NbMoN2 [P-6m2]; PBEsol; N(E) within ~0.4 eV of EF: 0.410 states/eV per atom
orthorhombic silicon disulfide [Ibam, orthorhombic], substitutional phosphorus impurity at the sulfur site, 1/24 substitution; PBE+D3(BJ); substitution energy: 2.25 eV
baddeleyite-type NbNO [P21/c, monoclinic], substitutional carbon impurity at the nitrogen site, with 12.5% carbon; PBEsol; cell parameter a: 4.959 angstrom; b-axis length: 5.049 angstrom; lattice parameter c: 5.157 angstrom; average bond length at the dopant site (4 nearest neighbors): 2.134 angstrom; atomic volume change ΔΩ/Ω0: 0.606 %
MgV2O6 [C2/m], (110) surface, 9.8 Å film; LAK; E_vac − E_CBM: 4.97 eV
YPt2Si2(100) surface [P4/nmm, tetragonal], 8.4 Å thick; LDA (remark: doubtful: it includes the strain energy of another functional's geometry); specific surface energy: 1.62 J/m²
Bi3SbTe6 [Pm, monoclinic], two-dimensional crystal, 2 ML; HSE06@PBE; E_vac − E_CBM: 4.27 eV
InGa2Al2P5 [Cm, monoclinic]; MACE-MPA-0 (machine-learned potential); compression modulus: 85 GPa
GaAlAsP [Cm], (010) surface, 11.8 Å film; HSE06@PBE; ionisation energy: 5.72 eV
Sc3AlN4(11-20) surface [R-3m, rhombohedral], 7.8 Å thick; rev-vdW-DF2; E_vac − E_CBM: 3.35 eV
L10 NiFe [P4/mmm, tetragonal]; PBEsol; cell parameter a: 2.471 angstrom; lattice parameter c: 3.527 angstrom; vs measured: a = 2.533, c = 3.582 Å (tetrataenite, X-ray diffraction)
Ag4Pb2SiGeS8 [C2, monoclinic]; r2SCAN (remark: doubtful: it includes the strain energy of another functional's geometry); formation energy from the elements: -0.34 eV atom⁻¹
TaMoSSe3 [P3m1, trigonal], substitutional chlorine impurity at the selenium site (site 1 of 3), biaxial ε∥ = +1% on (0001), 8.33% Cl; PBE+D3(BJ); N(E) within ~0.4 eV of EF: 0.280 states/eV per atom
ScHf5 [P-62m], (10-10) surface, 9.5 Å film; PBEsol; N(E) within ~0.2 eV of EF: 0.944 states/eV per atom
Ni3TeP3Cl3 [R3, rhombohedral], two-dimensional crystal, 2 ML; PBE+D3(BJ); cleavage energy: 0.54 J/m²
TiVSiGe [Pmm2, orthorhombic], substitutional silver impurity at the titanium site (next to 4 Ge, 2 Si and 6 Ti), 1/8 substitution; r2SCAN; cell parameter a: 2.838 angstrom; b-axis length: 8.097 angstrom; lattice parameter c: 5.089 angstrom; average bond length at the dopant site (12 nearest neighbors): 2.812 angstrom; atomic volume change ΔΩ/Ω0: 0.823 %
Ga2AlAs3 [Cm, monoclinic], neutral interstitial lithium atom, referenced to the elemental phases, 30 atoms per supercell, biaxial ε∥ = -1% in (001); revPBE (remark: doubtful: it includes the strain energy of another functional's geometry); formation enthalpy: 0.67 eV
InCuGa2O4 [P-6m2, hexagonal], substitutional mercury impurity at the gallium site, 1/8 substitution; r2SCAN; calculated HOMO-LUMO gap: 0.000 eV
Cu3Sn2Bi [P-3m1, trigonal], substitutional arsenic impurity at the tin site (site 1 of 2), with 8.33% arsenic; PBE; N(E) within ~0.4 eV of EF: 0.413 states/eV per atom
L10 NiCu [P4/mmm, tetragonal]; LDA (remark: doubtful); N(E) within ~0.2 eV of EF: 1.071 states/eV per atom
strontiofluorite (strontium fluoride), (111) face, 10.1 Å thick; HSE06@PBE; calculated lowest direct bandgap: 8.378 eV
PdPb4(110) surface [Ccce, orthorhombic], 11.8 Å thick; PET-MAD-S 1.6 (machine-learned potential); specific surface energy: 0.53 J/m²
cotunnite-type CaH2 [Pnma], neutral F interstitial, 24-atom cell, Ca-rich; revPBE (remark: doubtful); formation enthalpy: -3.03 eV
VTiCN(11-20) surface [R3m, rhombohedral], 8.8 Å thick; PBE; calculated band gap: 0.00 eV
1T-hafnium disulfide [P-3m1, trigonal], two-dimensional crystal, 1 ML; HSE06; calculated lowest direct bandgap: 2.993 eV